SiMe3F adsorbed on Si(111), with one H on each top Si atom, coverage 0.87 per nm², intact by rev-vdW-DF2//r2SCAN+rVV10 (remark: not checked against measurements) → adsorption energy, negative when adsorption is favourable -0.27 eV
PCl3 adsorbed on the clean α-Al2O3(0001) surface, coverage 0.73 per nm², intact by HSE06-D3//r2SCAN+rVV10 (remark: not checked against measurements; at best metastable, as a reacted form is lower in r2SCAN+rVV10) → adsorption energy, negative when adsorption is favourable -1.02 eV
C2H6 on H-covered Ru(0001) (θ_H = 1 ML, fcc hollows), coverage 0.99 per nm², intact by vdW-DF2 (remark: not checked against measurements) → adsorption energy, negative when adsorption is favourable -0.20 eV
ZrCl4(ads) on a-SiO2, OH site density 4.1 /nm², coverage 0.69 per nm², intact by CCSD(T)-corrected RPA+rSE//r2SCAN+rVV10 (remark: not checked against measurements; distant slab atoms move, so it may depend on the cell's size; one small patch, and a learned potential made the glass; the surface is metastable, as it has a lower form) → adsorption energy, negative when adsorption is favourable -1.22 eV
Al(EtCp)Cl2 adsorbed on Al-terminated RuAl(100) by r2SCAN+rVV10//rev-vdW-DF2 (remark: the same calculation in rev-vdW-DF2 missed its lab check) → surface binding energy of the adsorbate, E_b (negative if bound) -2.31 eV, formation energy referenced to solid Al and gas-phase CH4, HCl and H2 3.14 eV
Rh(C2H4)2(acac) adsorbed on Rh(211) precovered with 11.2 B per nm², 1.78 nm² cell, acac: acetylacetonate by rev-vdW-DF2 (remark: this method missed its lab check on clean surfaces) → surface binding energy of the adsorbate, E_b (negative if bound) -2.74 eV
pyridine adsorbed on amorphous InGaZnO4 with 6.9 OH per nm², coverage 0.86 per nm², intact by ωB97M-V//r2SCAN+rVV10 (remark: not checked against measurements; one small patch, and a learned potential made the glass; the surface is metastable, as it has a lower form; a bond of the surface opens) → adsorption energy, negative when adsorption is favourable -1.08 eV
BF3(ads) on a-HfO2, OH site density 6.7 /nm², coverage 0.84 per nm², intact by ωB97M-V//r2SCAN+rVV10 (remark: not checked against measurements; one small patch, and a learned potential made the glass; a bond of the surface opens) → adsorption energy, negative when adsorption is favourable -1.93 eV
tricarbonyl(2,3-dimethylbutadiene)ruthenium adsorbed on β-Si3N4(0001) with 6.0 NH2 and 6.0 NH per nm², coverage 0.67 per nm², intact by r2SCAN+rVV10 (remark: not checked against measurements) → adsorption energy, negative when adsorption is favourable -0.61 eV
CO adsorbed on bare rutile-phase TiO2(110), coverage 0.87 per nm², intact by rev-vdW-DF2//r2SCAN+rVV10 (remark: depends on the slab's thickness) → adsorption energy, negative when adsorption is favourable -0.50 eV
atomic F adsorbed on Ir(111) precovered with 7.8 O per nm², 1.03 nm² cell by rev-vdW-DF2 (remark: this method missed its lab check on clean surfaces) → surface binding energy of the adsorbate, E_b (negative if bound) -3.30 eV, change in E_ads with respect to the pristine surface (positive = less strongly bound) 0.34 eV
Hf(NMe2)4* on bare Al(111), coverage 0.91 per nm², intact by r2SCAN+rVV10 (remark: this method missed its lab check) → adsorption energy, negative when adsorption is favourable -1.81 eV
BCl3 adsorbate on a bare β-Ga2O3(010) slab, coverage 0.73 per nm², intact by HSE06-D3//r2SCAN+rVV10 (remark: not checked against measurements; the surface is metastable, as it has a lower form; at best metastable, as a reacted form is lower in r2SCAN+rVV10) → adsorption energy, negative when adsorption is favourable -2.47 eV
N(CH3)3 on Mo(110) by RPBE//rev-vdW-DF2 (remark: the same calculation in rev-vdW-DF2 missed its lab check) → surface binding energy of the adsorbate, E_b (negative if bound) -0.13 eV, formation energy relative to CH4(g), NH3(g) and H2(g) 3.04 eV
clean Si0.5Ge0.5(100)-p(2×2) with buckled dimers and adsorbed H2S, coverage 0.82 per nm², intact by RPBE-D3//r2SCAN+rVV10 (remark: the same calculation in r2SCAN+rVV10 missed its lab check; one random arrangement of the alloy; at best metastable, as a reacted form is lower in r2SCAN+rVV10) → adsorption energy, negative when adsorption is favourable -0.77 eV
HCl adsorbed on TiN(111), with a full layer of O in the places of the next N, coverage 1.08 per nm², intact by RPA@PBEsol//r2SCAN+rVV10 (remark: not checked against measurements; an idealized termination) → adsorption energy, negative when adsorption is favourable -0.13 eV